Task: estimate the PBEsol on r2SCAN geometries result for V on Mo's site in MoN (space group Pnma) (rich limits set by the pure elements or spontaneous vacancies, ignoring other compounds) (remark: not checked against measurements; the perfect host can distort, which makes this less sure).
Answer: solution energy of V under Mo-rich conditions, relative to bulk V -1.25 eV and solution energy of V under N-rich conditions, relative to bulk V -2.32 eV

Q: What does r2SCAN-D4//ωB97X-D3(BJ) give for the exit-channel complex of the protolysis GaHF2(g) + H2(g) → GaH2F(g) + HF(g) (spin singlet) (remark: not checked against measurements)?
A: The enthalpy change from the free reactants at 298 K is 30.7 kJ/mol.

Task: estimate the PBEsol + Landauer transport result for Ni at the (11-21)[1-100] symmetric tilt grain boundary in hcp Ru (substituting for Ru, 2.39 solute atoms per nm²) (remark: the same calculation in r2SCAN missed its lab check on pure metals' clean boundaries; may not be converged).
Answer: change in specific resistance relative to the clean grain boundary 0.062 fΩ m², RA product 0.459 fΩ m², mean reflection coefficient for electrons 41.8 % and specific Landauer conductance (per unit area) 0.9091 ×10¹⁵ S/m²

Task: estimate the ωB97M-V//r2SCAN+rVV10 result for the ligand transfer F* + Sn(CH3)4 → CH3* + SnF(CH3)3, which hands CH3 to a top Hf atom (originally bonded to 6 F) on HfF4 (100) (lateral cell area of 1.52 nm²) (remark: not checked against measurements).
Answer: ΔE_min of the bound states found relative to the separated reactants -0.87 eV and reaction energy from the most stable bound state found to the separated products 2.04 eV

Q: What does r2SCAN on HSE06 geometries give for a N_i-Ti_Hf pair in monoclinic HfO2 (space group P21/c) (charge +2, spin 1/2, about C1 symmetry, nucleus: O with 1 N at 1.36 Å, 1 Ti at 2.22 Å and 2 Hf at 2.29 to 2.40 Å, 1.36 Å from the atom with the most spin) (remark: in a test radical the isotropic part was over 25% off the all-electron value)?
A: The ¹⁷O A_iso is -22.7 MHz and the uniaxial hyperfine constant b of the oxygen-17 nucleus (A∥ = a + 2b) is -22.1 MHz.

Q: What does r2SCAN with a full core hole give for an O atom (neighbours Zn at 1.89 Å (which has 4 O), In at 2.04 Å (4 O), In at 2.20 Å (6 O)) in a-InGaZnO (In:Ga:Zn = 2:3:1) (no defects, quench #3, broadening = 1 eV, energy calibrated to expt. ZnO peak) (remark: such values missed their lab check; a learned potential made the glass)?
A: The E_onset (O K-edge, σ = 0.25 Mb) is 530.45 eV, the center of mass of the O K-edge XAS spectrum between 528 and 548 eV is 538.47 eV, the O K-edge XANES peak energy (peak 1 of 3) is 532.4 eV, the position of the 2nd of 3 oxygen K-edge absorption peaks is 537.7 eV and the O K-edge XAS peak energy E_peak (3rd of 3) is 542.1 eV.

Q: What does HSE06 ΔSCF give for an added O atom (bonded to 1 H at 0.96 Å and 1 Si at 1.68 Å with an angle of 109°; 0.9 Å into the Si from the interface) at a Si dangling bond (backed by three Si, a centre of the Pb family) with added OH (charge 0; 0.7 Å into the Si from the interface) in a stack of Si(001)–Si4O5N2 interface (remark: atoms' shifts narrowly missed their lab check; one small model of the interface; includes this model's interface dipole)?
A: The core-level shift (CLS) of O 1s from its mean binding energy inside the pristine (defect-free) amorphous Si4O5N2 is -0.93 eV.

Q: What does optB88-vdW//rev-vdW-DF2 give for the reaction HN(CH3)2* → N(CH3)2* + H* on Al-terminated γ-TiAl(110) precovered with 8.8 C per nm² (simulation cell of 1.37 nm² in the surface plane) (remark: the same calculation in rev-vdW-DF2 missed its lab check on clean surfaces' barriers; the layer has a lower arrangement that the search missed; the surface itself rearranges; counts from the reactant's rearranged layer; may include a further rebuilding of the surface; the layer is metastable)?
A: The change in transition-state energy from the clean surface, with both energies relative to the gas is -1.20 eV.

Task: estimate the RPBE result for the bcc Mo Σ13 (510)[001] symmetric tilt grain boundary containing Hf (1 solute atom per 0.76 nm²) (remark: only its sign in r2SCAN was checked against measurements).
Answer: Δ(2γ_int) per solute atom in the Rice-Wang model, solute at its most stable site on either fracture surface (negative = embrittling) 0.23 eV

Q: What does HSE give for an Y_Al-Hf_Al pair in AlN (charge 0, spin 1/2, about C1 symmetry, nucleus: Hf with 4 N at 2.02 to 2.10 Å, part of the defect and with the most spin)?
A: The N↑ − N↓ in the atom's Voronoi cell is 0.312 electrons, the spin-up minus spin-down s occupation in the atom's PAW sphere is 0.004 electrons, the integrated p spin density inside the atomic PAW sphere is 0.015 electrons and the Nd↑ − Nd↓ in the atom's PAW sphere is 0.165 electrons.

Task: estimate the rev-vdW-DF2 result for the band of the symmetric C-H stretch of CH2 bonded to two C (mixed with the symmetric C-H stretch of CH3 bonded to C; one mode per cell) at the reacting site after the step O-H* + O-Si(nPr)Cl2* → (O)2Si(nPr)Cl* + HCl (earlier: Si(nPr)Cl3 binds at O-H and loses Cl as HCl) on a-SiO2 terminated by OH at an areal density of 4.1 nm⁻² (lateral cell size 1.5 nm²) (remark: not checked against measurements; one small patch, and a learned potential made the glass; the product may have lower forms).
Answer: IR intensity per cell from the dynamic dipole normal to the surface 16 km/mol

Task: estimate the GGA-PBEsol result for Ru_3 cluster supported on a MoTe2 monolayer (putative global minimum, unreacted with the surface) (remark: the same calculation in r2SCAN+rVV10 missed its lab check; rests on an intact structure that is metastable against reacting with the surface).
Answer: energy per atom relative to the bulk metal 3.37 eV and average binding energy per atom of the supported cluster, free-atom reference (positive = bound) 4.39 eV

Task: estimate the RPBE-D3//r2SCAN+rVV10 result for Sn(NMe2)4 adsorbed on a free monolayer of h-BN (coverage 0.74 per nm², intact) (remark: not checked against measurements).
Answer: adsorbate binding energy Eb (more negative = stronger binding) -0.62 eV

Task: estimate the RPBE result for regular Hf–O bond, near-interface, HfO2 on Si(001) (1.7 Å into the amorphous HfO2 from interface 1, the upper (001) face of Si against HfO2, total charge 0, reaction: among the atoms of Hf-O + H2O, a step that breaks Si-O, Hf-O and O-H and forms Si-O, Si-O and O-H) (remark: one path at one site in one model; a more direct path may be much lower; more than one step, with one saddle converged; not checked against measurements).
Answer: ETS relative to neutral site + H2O(g) 2.47 eV

Q: What does CCSD(T) with measured sublimation enthalpies give for the gas–solid reaction Pt(CH3)2(CO)2(g) + HCHO(g) -> Pt(s) + 3 CO(g) + 2 CH4(g)?
A: The heat of reaction at 298 K (ΔH) is -1.45 eV.

Task: estimate the r2SCAN+rVV10 result for the antipolar Pbca phase of HfO2 with Sc and P substituted on 9.38% and 9.38% of the cation sites, respectively (0 GPa, Hf26Sc3P3O64 quasirandom supercell, single configuration).
Answer: O effective coordination number 2.9 and mean bond length around O 2.009 angstrom

Q: What does r2SCAN+rVV10 with HSE06 band edges give for K on Hf's site in 1T-HfS2 (space group P-3m1) (with the pure elements as reservoirs) (remark: a lower state may be missing; not checked against measurements)?
A: The E_form (EF at midgap) is 5.93 eV and the energetically most favorable charge state, Fermi level halfway between VBM and CBM is -3 e.

Task: estimate the HSE06 on r2SCAN geometries result for an O atom (bonded to 3 In and 1 Zn; to 2 In and 2 Zn without the defect; 2.63 Å from the defect) at interstitial H (charge -1; as H on metal; nearest metals Zn at 1.9 Å, In at 1.9 Å, Zn at 1.9 Å, Zn at 3.2 Å and Zn at 3.2 Å) in amorphous In-Zn oxide (In:Zn = 1:2) (remark: such values missed their lab check; a learned potential made the glass; usually not the lowest form at this charge; includes a lasting rearrangement of the glass).
Answer: ¹⁷O QCC (C_Q) 2.11 MHz

Task: estimate the r2SCAN-D4//rev-vdW-DF2 result for gaseous InAsC12H28 in the saturated vapor over solid In2(C8H18As)2(Et)4 (C8H18As has SMILES CC(C)(C)[As-]C(C)(C)C) (molecular crystal, space group P2/c, 2 formula units per primitive cell) (remark: the same calculation in rev-vdW-DF2 missed its lab check on differences between like compounds; melting and decomposition are ignored; this method overstates metal-organics' vapor pressures, on average over tenfold).
Answer: vapour-phase mole fraction at the temperature where the vapour pressure reaches 1 Torr 0.0011

Task: estimate the r²SCAN result for an extra Ru atom in amorphous Y2O3 (charge +2, mean over cells) (remark: not checked against measurements; a learned potential made the glass; may be too low, as a lower state was found; a lower path may be missing).
Answer: barrier to diffuse 10 Å from its lowest-energy site 3.58 eV

Task: estimate the r2SCAN-D4//rev-vdW-DF2 result for the sublimation Ga2(C3H7S)6(s) → Ga2(C3H7S)6(g) (C3H7S has SMILES CC(C)[S-]) (molecular crystal, space group P-1, 1 formula unit per primitive cell, hypothetical packing copied from the Al analogue, an ordered model of a disordered crystal) (remark: the same calculation in rev-vdW-DF2 missed its lab check on differences between like compounds).
Answer: ΔH_sub(298 K) 140.0 kJ/mol

Q: What does r2SCAN+rVV10//rev-vdW-DF2 give for Ni(iPr-amd)2* → Ni(CH3CH(CH2)NC(CH3)NCH(CH3)CH3)(iPr-amd)* + H* on Al/Ni-terminated NiAl(110) precovered with 1.8 CH3CH(CH2)CH3 per 100 Å² (1.64 nm² cell, iPr-amd: N,N'-diisopropylacetamidinate) (remark: the same calculation in rev-vdW-DF2 missed its lab check on clean surfaces' barriers; the clean surface was searched harder than the layer; it binds differently on the clean surface)?
A: The change in transition-state energy from the clean surface, with both energies relative to the gas is 0.64 eV.

Task: estimate the r²SCAN result for a v_Ga-S_O pair in β-Ga2O3 (space group C2/m) (charge -3, on the Ga site with 4 O at 1.84 to 1.87 Å, the Ga site with 4 O at 1.84 to 1.87 Å, the Ga site with 4 O at 1.84 to 1.87 Å and the O site with 3 Ga at 1.84 to 1.94 Å, atom: O with 3 Ga at 1.89 to 1.93 Å, 2.0 Å from the defect).
Answer: ground-state Bader charge of O -1.27 e and shift in the QTAIM atomic charge of O from its value in the defect-free crystal 0.04 e

Task: estimate the r2SCAN+rVV10 result for a ferroelectric o-phase (Pca21) HfO2 (001) layer between two grounded W (110) contacts (8 cation planes thick, bcc W strained to fit the film, abrupt single-domain model, polarization counted from cubic fluorite, with 1/2 O added and 1/2 H added for each outermost cation at its top interface, polarized toward the top interface, at the interface that the polarization points toward) (remark: not checked against measurements).
Answer: greatest out-of-plane protrusion of the film's O atoms past its interfacial cation layer 1.40 angstrom

Q: What does r2SCAN ΔSCF give for As on Ge's site next to S on Ge's site in diamond-cubic Ge (space group Fd-3m) (at the measured lattice, charge +1, atom: S with 3 Ge at 2.37 to 2.38 Å, part of the defect) (remark: such values missed their lab check, which had only other elements; one k-point can split like atoms by about 0.3 eV)?
A: The S 2p core-level binding energy shift relative to substitutional S on the Ge site in charge state 0 is 0.17 eV, the initial-state component of the S 2p XPS chemical shift, referenced to sulfur substituting for germanium in the 0 charge state is 0.04 eV and the final-state contribution to the S 2p core-level shift relative to S on the Ge site in charge state 0 is 0.13 eV.

Task: estimate the LC-ωPBE-D3(BJ)/SMD//B3LYP-D4 result for Si-Ge bond breaking by F⁻(aq) in SiGe modeled as a SiH2(GeH3)-GeH3 cluster (with 4 extra explicit water molecules and 1 M etchant, via an associative route) (remark: this method missed its lab check; ωB97M-V's barriers for Ge and SiGe are far above those from measured etch rates).
Answer: maximum Gibbs energy rise from the reactants or any minimum to a later transition state at 25 °C 95.1 kJ/mol and lg(k/s⁻¹) per bond from Eyring theory at 25 °C and c(etchant) = 1 mol/L -3.9

Task: estimate the optB88-vdW//rev-vdW-DF2 result for the reaction Rh(acac)(cod)* → Rh(cod)* + acac* on Rh(211) precovered with 11.2 H per nm² (1.78 nm² cell, acac: acetylacetonate, cod: 1,5-cyclooctadiene) (remark: the same calculation in rev-vdW-DF2 missed its lab check on clean surfaces' barriers; only an estimate, as no saddle converged).
Answer: ETS − EIS, with the adsorbed reactant as initial state 0.06 eV

Q: What does RPBE//r2SCAN+rVV10 give for the etch step (*As)2(*Br)2InBr → the surface without it + InBr3(g) (InBr3 leaving; once the site has reacted with 3 Br2) on adsorbate-free In0.5Ga0.5As(110) (lateral cell area of 1.46 nm²) (remark: not checked against measurements; the alloy is an ordered stand-in)?
A: The E_rxn to the isolated products is -0.36 eV.

Task: estimate the HSE result for a single F-for-O substitution in a low-density model of amorphous InGaZnO4 at 4.75 g/cm³ (O site originally coordinated by three Zn at 1.95, 2.00 and 2.05 Å and one In at 2.06 Å) (remark: a learned potential made the glass; not checked against measurements; one site in one model).
Answer: Fermi level, counted upwards from the conduction band minimum, at which the ion takes two electrons and parts into a neutral O vacancy and a distant ion (charge +1) 0.55 eV

Q: What does r²SCAN give for an O atom (bonded to 1 In and 3 Zn; 3.11 Å from the defect) at interstitial H (charge -1; as H on metal; nearest metals Zn at 1.6 Å, Zn at 1.9 Å, Ga at 2.5 Å, Zn at 2.6 Å and Ga at 3.0 Å) in amorphous In-Ga-Zn oxide (In:Ga:Zn = 1:1:2) (remark: such values missed their lab check; a learned potential made the glass; usually not the lowest form at this charge)?
A: The ¹⁷O QCC (C_Q) is 3.21 MHz and the asymmetry parameter η of the electric field gradient tensor is 0.26.

Task: estimate the RPBE result for diffusion of the pair of substitutional Ni and a vacancy on Si sites along the (114)[1-10] symmetric tilt grain boundary in C11b WSi2 (remark: not checked against measurements).
Answer: migration barrier Em, [1-10] direction 1.74 eV, migration barrier Em, [22-1] direction 3.99 eV and lowest activation energy for migration along the boundary minus that in the bulk 1.26 eV

Task: estimate the PBE0-D3(BJ)/SMD//B3LYP-D4 result for acid hydrolysis of the Si–O bond in the SiO2 cluster model SiF3-OSi(OH)3 by aqueous H3O⁺ (with 4 extra explicit water molecules and 1 M etchant, via an associative route) (remark: this method missed its lab check; the change with temperature is unreliable; probably too high, as the hydronium must stay beside the bond).
Answer: lg(k/s⁻¹) per bond from Eyring theory at 80 °C and c(etchant) = 1 mol/L 3.8 and lg(k/s⁻¹) per bond from Eyring theory at 160 °C and c(etchant) = 1 mol/L 3.4